Calculated properties

DFT-HSE06 predicts that Sc on Si's site next to a vacancy of C in 4H-SiC (space group P63mc) (in its lowest form at each charge) (remark: the spin is unsure; not checked against measurements) has a relaxation volume in charge state -1 with the Fermi level at the valence band maximum of 4.7 Å³, a relaxation volume at charge -1, Fermi level at the bottom of the conduction band of 4.3 Å³, a change in formation energy per unit tensile biaxial strain in the (001) plane for charge state -1 with the Fermi level at the valence band maximum of 22 meV/%, a dE_f/dε for uniaxial stress ∥ [100] (ε > 0 in tension, q = -1, EF = E_VBM, min. over orientations) of -36 meV/% and a formation energy change per unit tensile strain under [100] uniaxial stress, highest value over orientations, q = -1, EF at the valence band maximum of 99 meV/%.
RPBE gives the complex formed by the vacancy and a vanadium substitutional in bcc W (in the lowest form on its migration path) (remark: a rival form or path lies close; the same calculation in PBEsol missed its lab check) a V_rel of -7.8 Å³.
HSEsol predicts that the antimony–gallium complex (SbSn–GaSn) in rutile O2Sn (space group P4_2/mnm, #136) (in its lowest form at each charge) (remark: not checked against measurements) has a relaxation volume in charge state +1 with the Fermi level at the valence band maximum of -6.2 Å³ and a relaxation volume at charge +1, Fermi level at the bottom of the conduction band of 2.3 Å³.
DFT-r2SCAN predicts that the hydrogen–sulfur complex (H_i–S_O) in monoclinic HfO2 (space group P2_1/c, #14) (in its lowest form at each charge) (remark: not checked against measurements) has a relaxation volume in charge state +1 with the Fermi level at the valence band maximum of 3.9 Å³, a relaxation volume at charge +1, Fermi level at the bottom of the conduction band of 4.7 Å³, a change in formation energy per unit tensile biaxial strain in the (001) plane for charge state +1 with the Fermi level at the valence band maximum of -294 meV/% and a rate of change of formation energy with axial tensile strain, stress applied along [100] only, charge +1, electron chemical potential at the valence band maximum of 7 meV/%.
DFT-r2SCAN predicts that the zirconium–oxygen complex (ZrAl–ON) in wurtzite AlN (space group P6_3mc, #186) (in its lowest form at each charge) (remark: the spin is unsure; not checked against measurements) has a relaxation volume in charge state 0 of 9.3 Å³, a strain derivative of the formation energy in charge state 0 under tensile biaxial strain in the (001) plane of -259 meV/%, a minimum ∂E_form/∂ε over orientations, uniaxial tension along [100] with lateral relaxation, charge state 0 of -113 meV/% and a strain derivative of the defect formation energy for uniaxial stress along [100] (tensile strain positive), charge state 0, maximum over defect orientations of -52 meV/%.
RPBE gives the vacancy–zinc complex (VTa–ZnTa) in Ta (space group Im-3m, #229) (in the lowest form on its migration path) (remark: a rival form or path lies close; the same calculation in PBEsol missed its lab check) a V_rel of -11.7 Å³.
DD-r2SCAN predicts that Be on C's site next to Ge on C's site in C (space group Fd-3m) (in its lowest form at each charge) (remark: the pair may not be bound) has a relaxation volume in charge state -2 with the Fermi level at the valence band maximum of 14.3 Å³, a relaxation volume at charge -2, Fermi level at the bottom of the conduction band of 12.6 Å³, a change in formation energy per unit tensile biaxial strain in the (001) plane for charge state -2 with the Fermi level at the valence band maximum of -749 meV/%, a dE_f/dε for uniaxial stress ∥ [110] (ε > 0 in tension, q = -2, EF = E_VBM, min. over orientations) of -382 meV/% and a formation energy change per unit tensile strain under [110] uniaxial stress, highest value over orientations, q = -2, EF at the valence band maximum of -359 meV/%.
HSEsol gives a gold substitutional on silicon (AuSi) in α-quartz O2Si (in its lowest form at each charge) (remark: depends on the cell's size; not checked against measurements) a relaxation volume in charge state -1 with the Fermi level at the valence band maximum of 45.9 Å³, a relaxation volume at charge -1, Fermi level at the bottom of the conduction band of 29.3 Å³, a change in formation energy per unit tensile biaxial strain in the (001) plane for charge state -1 with the Fermi level at the valence band maximum of -125 meV/%, a dE_f/dε for uniaxial stress ∥ [100] (ε > 0 in tension, q = -1, EF = E_VBM, min. over orientations) of -87 meV/% and a formation energy change per unit tensile strain under [100] uniaxial stress, highest value over orientations, q = -1, EF at the valence band maximum of 3 meV/%.
DFT-r2SCAN gives P trapped at a vacancy of O in RuO2 (space group P42/mnm) (P next to 3 O, host Ru displaced off the lattice sites) (remark: run without spin, though r2SCAN would give the crystal moments; rough, from a coarse k-mesh) a V_rel of 6.1 Å³.
DFT-PBEsol gives an interstitial lithium atom (Li_i) in O4SiZr (space group I4_1/amd, #141) (in the lowest form on its migration path) (remark: not checked against measurements) a relaxation volume in charge state +1 with the Fermi level at the valence band maximum of 3.9 Å³ and a relaxation volume at charge +1, Fermi level at the bottom of the conduction band of 8.0 Å³.
DFT-HSE06 predicts that N on As's site next to Sn on Ga's site in zinc-blende GaAs (space group F-43m) (in its lowest form at each charge) has a relaxation volume in charge state -1 with the Fermi level at the valence band maximum of -10.4 Å³, a relaxation volume at charge -1, Fermi level at the bottom of the conduction band of -29.3 Å³, a change in formation energy per unit tensile biaxial strain in the (001) plane for charge state -1 with the Fermi level at the valence band maximum of 54 meV/%, a dE_f/dε for uniaxial stress ∥ [110] (ε > 0 in tension, q = -1, EF = E_VBM, min. over orientations) of -29 meV/% and a formation energy change per unit tensile strain under [110] uniaxial stress, highest value over orientations, q = -1, EF at the valence band maximum of 82 meV/%.
DD-r2SCAN gives the fluorine–beryllium complex (FO–BeGa) in beta-Ga2O3 (space group C2/m, #12) (in its lowest form at each charge) (remark: not checked against measurements) a relaxation volume in charge state 0 of -5.8 Å³, a strain derivative of the formation energy in charge state 0 under tensile biaxial strain in the (001) plane of 176 meV/% and a strain coefficient of the formation energy for uniaxial stress along [100], tension positive, charge state q = 0 of 41 meV/%.
DD-r2SCAN predicts that the vacancy–vacancy complex (VZn–VZn) in zincblende TeZn (in its lowest form at each charge) (remark: not checked against measurements) has a relaxation volume in charge state -2 with the Fermi level at the valence band maximum of -19.2 Å³, a relaxation volume at charge -2, Fermi level at the bottom of the conduction band of -53.0 Å³, a (dE_f/dε_∥)_min over orientations, (001) biaxial strain, tension positive, q = -2, EF = E_VBM of 25 meV/%, an upper bound over defect orientations of the formation energy change per unit tensile biaxial strain in the (001) plane, charge -2, Fermi level at VBM of 117 meV/%, a dE_f/dε for uniaxial stress ∥ [110] (ε > 0 in tension, q = -2, EF = E_VBM, min. over orientations) of 7 meV/% and a formation energy change per unit tensile strain under [110] uniaxial stress, highest value over orientations, q = -2, EF at the valence band maximum of 95 meV/%.
DFT-HSE06 predicts that an iridium substitutional on gallium (IrGa) in wurtzite GaN (space group P6_3mc, #186) (in its lowest form at each charge) (remark: not checked against measurements) has a relaxation volume in charge state +2 with the Fermi level at the valence band maximum of 5.1 Å³, a relaxation volume at charge +2, Fermi level at the bottom of the conduction band of 17.3 Å³, a change in formation energy per unit tensile biaxial strain in the (001) plane for charge state +2 with the Fermi level at the valence band maximum of -161 meV/% and a rate of change of formation energy with axial tensile strain, stress applied along [100] only, charge +2, electron chemical potential at the valence band maximum of -55 meV/%.
DFT-r2SCAN predicts that interstitial In in wurtzite BeO (space group P63mc) (in the lowest form on its migration path) (remark: a rival form or path lies close; not checked against measurements) has a relaxation volume in charge state +1 with the Fermi level at the valence band maximum of 26.6 Å³ and a relaxation volume at charge +1, Fermi level at the bottom of the conduction band of 34.6 Å³.
DFT-HSE06 gives the zinc–hafnium complex (ZnIn–HfIn) in c-In2O3 (in its lowest form at each charge) (remark: not checked against measurements) a relaxation volume in charge state 0 of -5.1 Å³, a min. slope of formation energy vs. (001) biaxial tensile strain across orientational variants of the defect, charge 0 of 50 meV/%, an upper bound over defect orientations of the formation energy change per unit tensile biaxial strain in the (001) plane, defect charge 0 of 67 meV/%, a minimum ∂E_form/∂ε over orientations, uniaxial tension along [110] with lateral relaxation, charge state 0 of 14 meV/% and a strain derivative of the defect formation energy for uniaxial stress along [110] (tensile strain positive), charge state 0, maximum over defect orientations of 31 meV/%.
DFT-r2SCAN predicts that La on Hf's site next to a vacancy of O in HfZrO4 (space group Pc) (an ordered alloy, in its lowest form at each charge) (remark: not checked against measurements) has a relaxation volume in charge state -1 with the Fermi level at the valence band maximum of 10.4 Å³, a relaxation volume at charge -1, Fermi level at the bottom of the conduction band of 8.3 Å³, a change in formation energy per unit tensile biaxial strain in the (001) plane for charge state -1 with the Fermi level at the valence band maximum of -177 meV/% and a rate of change of formation energy with axial tensile strain, stress applied along [100] only, charge -1, electron chemical potential at the valence band maximum of -31 meV/%.
DD-r2SCAN predicts that the oxygen–silicon complex (O_i–Si_Ge) in alpha-Ge (in its lowest form at each charge) has a relaxation volume in charge state 0 of 11.1 Å³, a min. slope of formation energy vs. (001) biaxial tensile strain across orientational variants of the defect, charge 0 of -70 meV/%, an upper bound over defect orientations of the formation energy change per unit tensile biaxial strain in the (001) plane, defect charge 0 of -65 meV/%, a minimum ∂E_form/∂ε over orientations, uniaxial tension along [110] with lateral relaxation, charge state 0 of -80 meV/% and a strain derivative of the defect formation energy for uniaxial stress along [110] (tensile strain positive), charge state 0, maximum over defect orientations of 11 meV/%.
DFT-r2SCAN predicts that the vacancy–oxygen complex (V_Li–O_i) in Al3Li (space group Pm-3m, #221) (remark: probably only metastable against splitting into two defects) has a ΔV_rel, 216-site supercell of 3.0 Å³, a shortest defect–Al distance of 1.80 angstrom, an O defect to vacant-site-center distance of 1.74 angstrom and a QTAIM charge of the O defect atom of -1.87 e.
DD-r2SCAN predicts that the aluminum–aluminum complex (AlGe–AlGe) in rutile GeO2 (space group P4_2/mnm, #136) (in its lowest form at each charge) (remark: the pair may not be bound; not checked against measurements) has a relaxation volume in charge state -2 with the Fermi level at the valence band maximum of 0.9 Å³, a relaxation volume at charge -2, Fermi level at the bottom of the conduction band of -15.8 Å³, a change in formation energy per unit tensile biaxial strain in the (001) plane for charge state -2 with the Fermi level at the valence band maximum of -41 meV/% and a rate of change of formation energy with axial tensile strain, stress applied along [100] only, charge -2, electron chemical potential at the valence band maximum of -11 meV/%.
DFT-PBEsol predicts that the vacancy–gold complex (VTa–AuTa) in cubic CTa (in the lowest form on its migration path) (remark: a rival form or path lies close; not checked against measurements) has a V_rel of 4.3 Å³.
DFT-r2SCAN predicts that nickel vacancy diffusion in Ni2Si (space group Pnma, #62) (self-diffusion, axes b < a < c) has a relaxation volume in the lowest-energy state of -4.5 Å³ and a V_rel (saddle point) of -1.6 Å³.
DFT-HSE06 gives an interstitial chlorine atom (Cl_i) in C-type O3Sc2 (in the lowest form on its migration path) (remark: a rival form or path lies close; not checked against measurements) a relaxation volume in charge state +1 with the Fermi level at the valence band maximum of 19.7 Å³ and a relaxation volume at charge +1, Fermi level at the bottom of the conduction band of 21.0 Å³.
DFT-PBEsol predicts that an interstitial silver atom (Ag_i) in zincblende GaP (space group F-43m, #216) (in the lowest form on its migration path) (remark: a rival form or path lies close; not checked against measurements) has a relaxation volume in charge state +1 with the Fermi level at the valence band maximum of 17.5 Å³ and a relaxation volume at charge +1, Fermi level at the bottom of the conduction band of 14.1 Å³.